Computed values

trigonal GaAl2PAs2 (P3m1, trigonal), external pressure of 4 GPa / HLE17 / calculated smallest direct gap: 2.002 eV